First-principles data

r2SCAN-L predicts that FeGaMnW [#93] (at 10 GPa) has an average DOS within approximately ±0.4 eV of the Fermi level of 0.477 states/eV per atom.
DFT (PBEsol) gives VFe5S8 [Pm] (-2.4% biaxial strain in the (001) plane, other dimensions held) an average DOS within approximately ±0.4 eV of the Fermi level of 0.700 states/eV per atom, a strain energy per atom of 13.05 meV per atom and a mean in-plane stress (negative in compression) of -6.149 GPa.